DFT results

Within HSE06+D3, Ti13P2S27 (P3) (nonmagnetic calculation) is found to have a formation energy of -1.3 eV atom⁻¹.

Within r2SCAN meta-GGA, the (011) Ti6InGa surface (Cmmm) is found to have a surface energy per unit area of 1.8 J/m^2.

Within HSEsol, AgMgInS3 (Cc) is found to have a calculated energy gap of 2.3 eV.

Within r2SCAN, with a whole hole, Re5RuN2 (Pmm2) (element: N, hole: whole) is found to have a N K-edge E_0 (first inflection, FCH) of 399.3 eV, a full-core-hole first-peak position in N 1s XAS of 400.2 eV, a N K-edge XANES first-peak cross section (full core hole) of 2.182 Mb and a N K-edge XANES main peak position with a full core hole of 400.2 eV.

Within revTPSS, a He interstitial in ramsdellite-type titanium dioxide is found to have a He-induced change in net cell magnetic moment (one atom added) of 0.00 μ_B.

Within r2SCAN meta-GGA, Zr4NbC5 (I4/m) is found to have a total magnetic moment per atom of 0.0 μ_B/atom.

the (150) Ca2IrN surface (Cmcm) was studied in DFT-LDA, where its vacuum work function equals 2.9 eV.

HgAl2F6 (Fd-3m) was studied in DD-RSH-CAM with spin-orbit coupling, where its calculated DD-RSH-CAM direct–fundamental gap difference E_g,dir − E_g equals 0.42 eV.

Within r2SCAN meta-GGA, ZnSc2Se4 (Fd-3m) (temperature: 300, carriers: electrons, doping: 19) is found to have an AMSET-calculated n-type mobility at 300 K along the axis with the second-highest mobility of 151 cm²/(V s), a POP share of the total electron scattering rate at 300 K (pure crystal) of 100 %, an intrinsic electron–polar-phonon scattering rate at 300 K of 45.0 per ps, an electron mobility at n = 10¹⁹ cm⁻³ and 300 K (AMSET) of 193 cm²/(V s), an electrical conductivity at an electron concentration of 10¹⁹ cm⁻³ and 300 K (AMSET) of 310 S/cm and a maximum n-type power factor along the best axis at 300 K (AMSET) of 6.0 μW/(cm K²).

the (11-20) Ta2V3Si surface (P63/mmc) was studied in PET-MAD, on structures that it relaxed and DFT didn't (remark: on (11−20), next to Ta and V), where its E_ads(dissociated CH4, adjacent fragments, MLIP//MLIP) equals -1.60 eV.

Within r2SCAN meta-GGA, TmPt9Sb2 (P-3m1) is found to have a bulk elastic modulus of 205 GPa.

Dilute-limit As incorporation in MnP-type platinum monogermanide (Pnma) was studied in r2SCAN meta-GGA, where its As solution enthalpy equals 0.03 eV, its solution energy of As at the solubility limit equals 0.75 eV, its ΔV_rel(As) equals 2.0 Å3 and its change in heat of solution ΔH_sol on going from the elemental reference to saturation equals 0.72 eV.